First-principles data

* Si-N bond breaking by H2O (NH$_{3}$-assisted, aqueous, Si3N4 cluster model Si(NHSiH$_{3}$)$_{3}$-NH$_{2}$), 3 additional explicit water molecules, 1 M etchant, associative mechanism: PBE0-D3(BJ)/SMD//B3LYP-D4 (remark: this method missed its lab check; ωB97M-V's Si-N barriers are far below those from measured etch rates) Gibbs energy barrier at 25 °C (largest rise from the reactants or any minimum reached first) 61.3 kJ/mol, log10 of the Eyring rate per bond in s⁻¹ (25 °C, 1 mol/L of etchant) 2.1
* the aqueous oxidation of the Ge-Si bond of Ge(SiH3)(OH)2-SiH3 (a cluster model of SiGe) by Br2, 3 further explicit waters, etchant at 1 mol/L, one-step oxidation: LC-ωPBE-D3(BJ)/SMD//B3LYP-D4 (remark: this method missed its lab check; ωB97M-V's barriers for Ge and SiGe are far above those from measured etch rates) Gibbs energy barrier at 25 °C (largest rise from the reactants or any minimum reached first) 100.0 kJ/mol, log10 of the Eyring rate per bond in s⁻¹ (25 °C, 1 mol/L of etchant) -4.7
* breaking of the Si-Ge bond in a cluster model of SiGe, Si(SiH$_{3}$)$_{2}$(OH)-GeH$_{3}$, on reaction with HF$_{2}$⁻ in the aqueous phase, 3 additional explicit water molecules, 1 M etchant, associative mechanism: ωB97M-V/SMD//B3LYP-D4 (remark: this method missed its lab check; rough, as its top isn't a saddle; ωB97M-V's barriers for Ge and SiGe are far above those from measured etch rates) Gibbs energy barrier at 25 °C (largest rise from the reactants or any minimum reached first) 57.3 kJ/mol, log10 of the Eyring rate per bond in s⁻¹ (25 °C, 1 mol/L of etchant) 2.7, log10 of the second-order Eyring rate constant per bond in L mol⁻¹ s⁻¹ (25 °C, dilute limit) 2.7
* oxidation of the Si–H bond in SiH$_{2}$F-H by HO$_{2}$⁻ in water, stepwise oxidation mechanism, 3 additional explicit waters, etchant concentration 1 mol/L: r2SCAN-D4/SMD//B3LYP-D4 (remark: this method missed its lab check) Gibbs energy barrier at 25 °C (largest rise from the reactants or any minimum reached first) 36.5 kJ/mol, log10 of the Eyring rate per bond in s⁻¹ (25 °C, 1 mol/L of etchant) 6.4
* breaking of the Ti-O bond in a cluster model of TiO$_{2}$, Ti(OH)$_{3}$-OTi(OH)$_{3}$, on reaction with H$_{2}$PO$_{4}$⁻ in the aqueous phase, explicit solvation by 3 further H2O, 1 mol dm⁻³ etchant, mechanism in which the metal first coordinates the new ligand: PBE0-D3(BJ)/SMD//B3LYP-D4 (remark: this method missed its lab check; the metal has fewer neighbors than in many solids, so may react far more easily than its film; the metal may hold too few waters; ωB97M-V's barriers on metals are below measured ones; forms with a further bridge, which can be much lower, were left out) Gibbs energy barrier at 25 °C (largest rise from the reactants or any minimum reached first) 53.3 kJ/mol, log10 of the Eyring rate per bond in s⁻¹ (25 °C, 1 mol/L of etchant) 3.5
* rupture by the aqueous HF$_{2}$⁻ anion of the silicon-silicon bond in the Si(OSiH$_{3}$)$_{2}$(SiH$_{3}$)-SiH$_{3}$ cluster used to model silicon covered by its native oxide, 3 additional explicit water molecules, 1 M etchant, associative mechanism: ωB97M-V/C-PCM//B3LYP-D4 (remark: this method missed its lab check; B3LYP-D4 and ωB97M-V disagree, so the saddle may be misplaced) Gibbs energy barrier at 25 °C (largest rise from the reactants or any minimum reached first) 60.8 kJ/mol, log10 of the Eyring rate per bond in s⁻¹ (25 °C, 1 mol/L of etchant) 2.1
* GeH$_{2}$(OH)-SnH$_{3}$ + H$_{2}$O$_{2}$ reaction in water (Ge–Sn bond oxidation, cluster model of GeSn), oxidation in a single elementary step, 1 molar etchant, 3 more waters included explicitly: LC-ωPBE-D3(BJ)/SMD//B3LYP-D4 (remark: this method missed its lab check; B3LYP-D4 and ωB97M-V disagree, so the saddle may be misplaced) Gibbs energy barrier at 25 °C (largest rise from the reactants or any minimum reached first) 181.2 kJ/mol, log10 of the Eyring rate per bond in s⁻¹ (25 °C, 1 mol/L of etchant) -19.0
* In–O bond cleavage in In(OH)$_{2}$(H$_{2}$O)-OIn(OH)$_{2}$(H$_{2}$O) (a cluster model of In$_{2}$O$_{3}$) by HBr in aqueous solution, with 3 extra waters treated explicitly, 1 mol L⁻¹ preassembled etchant, metal first coordinates the incoming group: LC-ωPBE-D3(BJ)/SMD//B3LYP-D4 (remark: this method missed its lab check; a structure keeps a stray imaginary mode; the metal has fewer neighbors than in many solids, so may react far more easily than its film; the metal may hold too few waters; ωB97M-V's barriers on metals are below measured ones; forms with a further bridge, which can be much lower, were left out) Gibbs energy barrier at 25 °C (largest rise from the reactants or any minimum reached first) 32.1 kJ/mol, log10 of the Eyring rate per bond in s⁻¹ (25 °C, 1 mol/L of preassociated etchant) 7.2
* the aqueous cleavage of the Si-N bond of Si(OH)3-N(CH3)2 (a cluster model of SiCN) by acid hydrolysis with H3O⁺, 3 further explicit waters, etchant at 1 mol/L, associative path: r2SCAN-D4/SMD//B3LYP-D4 (remark: this method missed its lab check; ωB97M-V's Si-N barriers are far below those from measured etch rates) Gibbs energy barrier at 25 °C (largest rise from the reactants or any minimum reached first) 25.5 kJ/mol, log10 of the Eyring rate per bond in s⁻¹ (25 °C, 1 mol/L of etchant) 8.3
* Si(OSiH$_{3}$)$_{2}$Cl–OSiH$_{3}$ + H$_{3}$O⁺(aq) (Si–O acid hydrolysis, SiO$_{2}$ cluster model), 3 additional explicit water molecules, 1 M etchant, associative mechanism: r2SCAN-D4/SMD//B3LYP-D4 (remark: this method missed its lab check; a lower path may exist; probably too high, as the hydronium must stay beside the bond) Gibbs energy barrier at 25 °C (largest rise from the reactants or any minimum reached first) 117.1 kJ/mol, log10 of the Eyring rate per bond in s⁻¹ (25 °C, 1 mol/L of etchant) -7.7
* the aqueous oxidation of the Ge-Ge bond of GeF3-GeH3 (a cluster model of germanium) by HO2⁻, 3 further explicit waters, etchant at 1 mol/L, multistep oxidation: LC-ωPBE-D3(BJ)/SMD//B3LYP-D4 (remark: this method missed its lab check; ωB97M-V's barriers for Ge and SiGe are far above those from measured etch rates) Gibbs energy barrier at 25 °C (largest rise from the reactants or any minimum reached first) 124.5 kJ/mol, log10 of the Eyring rate per bond in s⁻¹ (25 °C, 1 mol/L of etchant) -9.0
* breaking of the Ge-Sn bond in a cluster model of GeSn, GeH$_{2}$(OH)-SnH$_{3}$, on reaction with HF$_{2}$⁻ in the aqueous phase, 1 M etchant, +3 explicit H2O, direct reaction, no adduct formed: r2SCAN-D4/SMD//B3LYP-D4 (remark: this method missed its lab check) Gibbs energy barrier at 25 °C (largest rise from the reactants or any minimum reached first) 95.5 kJ/mol, log10 of the Eyring rate per bond in s⁻¹ (25 °C, 1 mol/L of etchant) -3.9
* scission of the Si-N bond of Si(NH$_{2}$)$_{2}$F-NHSiH$_{3}$ (a Si3N4 model cluster) by HF$_{2}$⁻ in aqueous solution, 4 extra explicit H2O, [etchant] = 1 M, associative alternative to the lowest pathway found: r2SCAN-D4/SMD//B3LYP-D4 (remark: this method missed its lab check; ωB97M-V's Si-N barriers are far below those from measured etch rates) Gibbs energy barrier at 25 °C (largest rise from the reactants or any minimum reached first) 47.3 kJ/mol
* acidic hydrolysis of SiF$_{3}$-OSi(NH$_{2}$)$_{3}$ (a SiON cluster model) at the Si-O bond by H$_{3}$O⁺ in aqueous solution, 3 additional explicit water molecules, 1 M etchant, associative mechanism: ωB97M-V/SMD//B3LYP-D4 (remark: this method missed its lab check) Gibbs energy barrier at 25 °C (largest rise from the reactants or any minimum reached first) 28.7 kJ/mol, log10 of the Eyring rate per bond in s⁻¹ (25 °C, 1 mol/L of etchant) 7.8
* breaking of the B-N bond in a cluster model of SiBN, B(OH)$_{2}$-NHSiH$_{3}$, on reaction with HF$_{2}$⁻ in the aqueous phase, 3 additional explicit water molecules, 1 M etchant, associative mechanism: r2SCAN-D4/SMD//B3LYP-D4 (remark: this method missed its lab check) Gibbs energy barrier at 25 °C (largest rise from the reactants or any minimum reached first) 61.7 kJ/mol, log10 of the Eyring rate per bond in s⁻¹ (25 °C, 1 mol/L of etchant) 2.0
* H$_{3}$PO$_{4}$-assisted hydrolysis of the Si–O bond in the SiO$_{2}$ cluster model Si(OSiH$_{3}$)F$_{2}$-OSiH$_{3}$ in aqueous solution, 3 extra explicit H2O, [etchant] = 1 M, associative alternative to the lowest pathway found: r2SCAN-D4/SMD//B3LYP-D4 (remark: this method missed its lab check) Gibbs energy barrier at 25 °C (largest rise from the reactants or any minimum reached first) 60.9 kJ/mol
* aqueous cleavage of the Si-N bond of Si(OH)2-NH in the ring Si(OH)2NH(SiH2NH)3 (a cluster model of silicon nitride) by F⁻, 3 extra explicit H2O, [etchant] = 1 M, associative alternative to the lowest pathway found: PBE0-D3(BJ)/SMD//B3LYP-D4 (remark: this method missed its lab check; ωB97M-V's Si-N barriers are far below those from measured etch rates) Gibbs energy barrier at 25 °C (largest rise from the reactants or any minimum reached first) 77.1 kJ/mol
* reaction Si(OH)$_{2}$F-SiH$_{3}$ + OH⁻ (Si-Si cleavage, aqueous, Si cluster model), 3 additional explicit water molecules, 1 M etchant, associative mechanism: LC-ωPBE-D3(BJ)/SMD//B3LYP-D4 (remark: this method missed its lab check) Gibbs energy barrier at 25 °C (largest rise from the reactants or any minimum reached first) 49.2 kJ/mol, log10 of the Eyring rate per bond in s⁻¹ (25 °C, 1 mol/L of etchant) 4.2
* Si-H bond cleavage in Si(SiH$_{3}$)(OH)$_{2}$-H (Si cluster model) by aqueous F⁻, 3 extra explicit H2O, [etchant] = 1 M, associative alternative to the lowest pathway found: DLPNO-CCSD(T)/CBS//B3LYP-D4 plus ωB97M-V/SMD solvation (remark: this method missed its lab check) Gibbs energy barrier at 25 °C (largest rise from the reactants or any minimum reached first) 80.1 kJ/mol
* aqueous cleavage of the Si-N bond of Si(OH)3-NH2 (a cluster model of silicon nitride) by water (helped by acetic acid), 3 extra explicit H2O, [etchant] = 1 M, associative alternative to the lowest pathway found: LC-ωPBE-D3(BJ)/SMD//B3LYP-D4 (remark: this method missed its lab check; ωB97M-V's Si-N barriers are far below those from measured etch rates) Gibbs energy barrier at 25 °C (largest rise from the reactants or any minimum reached first) 20.8 kJ/mol
* Si–C bond hydrolysis of the low-k SiCOH model cluster Si(OSiH$_{3}$)$_{3}$-CH$_{3}$ in liquid water, associative mechanism, in pure water, 3 extra water molecules treated explicitly: LC-ωPBE-D3(BJ)/SMD//B3LYP-D4 (remark: this method missed its lab check) Gibbs energy barrier at 25 °C (largest rise from the reactants or any minimum reached first) 205.0 kJ/mol, log10 of the Eyring rate per bond in s⁻¹ (25 °C, in pure water) -23.1
* aqueous cleavage of the Si-O bond of Si(CH3)-O at a corner of the cage Si4O6, whose other corners bear H (a cluster model of a low-k organosilicate) by water (helped by H3PO4), 3 extra explicit H2O, [etchant] = 1 M, associative alternative to the lowest pathway found: LC-ωPBE-D3(BJ)/SMD//B3LYP-D4 (remark: this method missed its lab check) Gibbs energy barrier at 25 °C (largest rise from the reactants or any minimum reached first) 71.2 kJ/mol
* the aqueous cleavage of the Ge-O bond of Ge(OH)3-OSiH3 (a cluster model of SiGe's oxide) by two HF, 3 further explicit waters, etchant at 1 mol/L, its parts already together, associative path: LC-ωPBE-D3(BJ)/SMD//B3LYP-D4 (remark: this method missed its lab check) Gibbs energy barrier at 25 °C (largest rise from the reactants or any minimum reached first) 51.9 kJ/mol, log10 of the Eyring rate per bond in s⁻¹ (25 °C, 1 mol/L of preassociated etchant) 3.7
* the aqueous cleavage of the Si-O bond of Si(CH3)3-OSi(OH)3 (a cluster model of a silylated oxide or low-k film) by H2F3⁻, 3 further explicit waters, etchant at 1 mol/L, an alternative to the lowest path found, associative path: ωB97M-V/C-PCM//B3LYP-D4 (remark: this method missed its lab check) Gibbs energy barrier at 25 °C (largest rise from the reactants or any minimum reached first) 102.5 kJ/mol